Computed values

HSEsol run on MoV3Se8 (C2/m) finished: magnetization M = 0.43 μB per atom
PBE+D3 run on tetragonal K2SnBr6 (P4/mnc), +2.4% biaxial strain in the (001) plane finished: average volume per atom = 34.4 A^3/atom
DFT (PBEsol) run on 2H-AuAlO2 (P63/mmc) finished: formation energy from the elements = -1.98 eV atom⁻¹
PET-OMat-S (machine-learned potential) run on ordered Ge0.5Si0.5O2 (Cmmm), +0.75% (001) biaxial strain finished: strain energy = 1.129 meV/atom, average in-plane stress (σxx + σyy)/2 (tensile > 0) = 2.670 GPa
PBE+D3(BJ) run on PbSiP2 (P3m1), at 8 GPa finished: lattice parameter a = 3.511 Å, c-axis length = 7.956 Å, ρ = 5.811 g/cc, average nearest-neighbour interatomic distance = 2.304 Å, shortest P–neighbor distance in the first coordination shell = 2.169 Å, maximum distance from P to its first-shell neighbors = 2.249 Å
DFT (PBE) run on Cr5Tl2Sn (F222) finished: average volume per atom = 18.5 A^3/atom
PET-MAD-S 1.6 (machine-learned potential) run on Mg2ZnO3 (P-3m1), +0.5% (11-20) biaxial strain finished: strain energy = 0.566 meV/atom, average in-plane stress (σxx + σyy)/2 (tensile > 0) = 1.839 GPa
r2SCAN meta-GGA run on W3S5Te, 2D sheet finished: calculated Eg = 1.97 eV
DFT (PBEsol) run on CuGaW2O8 (P2), -1.5% biaxial strain in the (001) plane finished: lattice parameter a = 4.529 Å, unit-cell edge length b = 5.550 Å, c-axis length = 4.986 Å, ρ = 8.332 g/cc, average nearest-neighbour interatomic distance = 1.877 Å, shortest W–neighbor distance in the first coordination shell = 1.808 Å
DFT (PBEsol) run on Zn6SeS2Te3 (P31m) (remark: without LO-TO splitting) finished: highest-frequency Γ mode without LO–TO splitting = 301 cm^-1
DFT (PBEsol) run on In3BN4 (Pm) finished: calculated Eg = 0.20 eV
DFT (PBE) run on silicon-III, +3% (001) biaxial strain (remark: without LO-TO splitting) finished: highest-frequency Γ mode without LO–TO splitting = 420 cm^-1 [lab value: unstrained Si (diamond, Fd-3m): highest zone-centre phonon = 520.2 cm⁻¹ (single crystal, 298 K, Raman scattering)]
revPBE run on phosphorus (P), 2D sheet, strained +1.6% along both in-plane axes finished: ionisation energy = 5.06 eV
DFT (PBEsol) run on Sr2ZrPbO6 (P4/mmm) finished: average volume per atom = 14.6 A^3/atom
DFT (PBEsol) run on layered lithium nickel oxide (R-3m), +1.6% (0001) biaxial strain finished: magnetization M = 0.25 μB per atom
SevenNet-l3i5 (machine-learned potential) run on ordered Hf0.5Zr0.5N (C2/m), C2/m ordered phase, 50% dissimilar pairs finished: formation energy from the elements = -1.76 eV atom⁻¹